Computed values

Within r2SCAN, BaCuZn (space group P63/mmc) is found to have an interband ε2 at 0.5 eV of 34, an interband ε2 at 0.75 eV of 33, an interband ε2 at 1 eV of 39, an interband ε2 at 1.25 eV of 29, an interband ε2 at 1.5 eV of 15 and an interband ε2 at 2 eV of 9.1.